Crystal & Symmetry & System & Theory & Remark & Result \\
\hline
the reaction Ti(CH3CH(CH3)O)(NH2)* → Ti(NH2)* + CH3CH(CH3)O* on N/Ti-terminated TiN(100) & - & - & RPBE//rev-vdW-DF2 & the saddle has no imaginary mode on a rigid slab & forward barrier E$_a$,fwd, referenced to the adsorbed reactant 2.27 eV \\
W in place of one Co atom 3.0 Å below the Co/Si-terminated CoSi(100) surface & - & - & rev-vdW-DF2 & - & signed vertical distance of W above the clean slab's top atoms -2.99 Å; W off-centering distance 0.07 Å; r(W–nearest Si) 2.39 Å; r(W–nearest Co) 2.67 Å; AIM atomic charge q_W 0.07 e; maximum host-atom displacement Δr$_{max}$ 0.21 Å \\
N on O's site in amorphous In-Ga oxide (In:Ga = 3:1) & - & at an O site originally bonded to Ga at 1.93 Å, Ga at 1.93 Å, In at 2.13 Å & HSE & a learned potential made the glass; not checked against measurements, and a related check on crystals missed; one site in one model & reaction energy E$_r$ for occupying the vacant O site from ½N$_2$ (charge state going from 0 to -1, electron chemical potential at the CBM, negative if downhill) 0.77 eV; reaction energy E$_r$ for occupying the vacant O site from ½N$_2$ (charge state going from +2 to -1, electron chemical potential at the CBM, negative if downhill) 1.87 eV \\
beta-Si3N4 & P63/m & N on Si's site, charge 0, spin 1/2, about C1 symmetry, nucleus: Si with 4 N at 1.71 to 1.85 Å, 2.99 Å from the atom with the most spin & r²SCAN on HSE06 geometries & the isotropic part lacks core polarization & ²⁹Si isotropic hyperfine coupling constant -15.1 MHz; A$_{dip}$(²⁹Si) (A∥ = A$_{iso}$ + 2A_dip) -1.82 MHz \\
the aqueous cleavage of the Si-N bond of Si(OH)3-N(SiH3)2 (a cluster model of silicon nitride) by two HF & - & 3 further explicit waters, etchant at 1 mol/L, its parts already together, associative path & ωB97M-V/SMD//B3LYP-D4 & this method missed its lab check; ωB97M-V's Si-N barriers are far below those from measured etch rates & ΔG‡ at 25 °C (maximum rise in G from the reactants or any prior minimum) 62.8 kJ/mol; log10 of the Eyring rate constant per bond (s⁻¹) at 25 °C and 1 M preassociated etchant 1.8 \\
h-BN & - & tungsten at the boron position (W$_{B}$) & DD-RSH-CAM & - & emission bandwidth at 300 K for hole capture by a center of charge 0 0.69 eV \\
amorphous SiO$_2$ with 4.1 OH/nm² & - & HfCl4 adsorbed on a full inhibitor layer of butanoic acid (bound by nPrCOOH + OH* → C4H7O2* + H2O; 3.4 per nm²), 10 Pa gas pressure, 1.45 nm² cell & transition-state theory on HSE06-D3(BJ)//r²SCAN+rVV10 & not checked against measurements; one patch of a glass that a learned potential made; the slab has a lower form; with estimated vibrations & log10 of the equilibrium site occupancy (fraction of sites) by the intact molecule at 250 °C, neglecting reactions 0.0 \\
single Bi adatom on monolayer MoS$_2$ & - & - & transition-state theory on r²SCAN+rVV10 & this method missed its lab check on barriers; only a scale, as the barrier is under 3 kT & hop frequency per pathway in the easiest direction at 25 °C 2e+11 s⁻¹; hop frequency per pathway in the easiest direction at 100 °C 2.4e+11 s⁻¹; hop frequency per pathway in the easiest direction at 250 °C 3e+11 s⁻¹; hop frequency per pathway in the easiest direction at 400 °C 3.4e+11 s⁻¹ \\
the bcc Mo(110) / 15 atomic planes of N-terminated rock-salt TiN(111) / bcc Mo(110) junction & - & listed from the bottom up, matched at 10:9:10 surface cells, strained by up to 0.9%, close-packed rows parallel & r²SCAN & an idealized interface & interlayer distance from the underlying Mo to the TiN 1.24 Å; nearest-neighbour Mo–N spacing (minimum) between the underlying Mo and the TiN 2.08 Å; nearest-neighbour Mo–Ti spacing (minimum) between the underlying Mo and the TiN 2.91 Å \\
GaAs & F-43m & in uniaxial strain normal to (111), lateral lattice held & HSE06 on r²SCAN geometries & past the first instability in r2SCAN; on a coarse k-mesh that may miss the band edges & band gap at the r2SCAN maximum stress 0.24 eV \\
gaseous CaS & - & name: calcium monosulfide & ωB97M-V//ωB97X-D3(BJ) & - & energy change on structural relaxation of the cation after vertical ionization -0.20 eV; negative-ion energy change on relaxing from the neutral's geometry -0.10 eV \\
Ru(0001) (clean surface) & - & bis(ethylcyclopentadienyl)ruthenium adsorbed on a full inhibitor layer of CF3COOH (bound by CF3COOH → C2O2F3* + ½ H2; 6.3 per nm²), less one molecule per cell,, in-plane cell area 1.57 nm² & r²SCAN+rVV10 & the inhibitors move aside, over an unknown barrier & d$_{min}$(H_molecule–F_inhibitor) 2.40 Å; elevation of the precursor's Ru above the highest non-hydrogen atom of the undisturbed layer 3.2 Å; Bader charge of the adsorbate 0.37 e \\